DFT results

ZnPdNa [Pmmm] by r²SCAN -> calculated bandgap 0.00 eV
Hf5ZrNb2Mn11 [Pm] by r²SCAN -> calculated bandgap 0.00 eV